First-principles data

LAK on r²SCAN geometries gives a Zn atom (bonded to 4 O at 1.94 to 2.23 Å) in amorphous Ga-Zn oxide (Ga:Zn = 1:5) (defect-free, quenched sample 3) (remark: such values missed their lab check; a learned potential made the glass) a nuclear quadrupole coupling constant C_Q of ⁶⁷Zn of 21.8 MHz.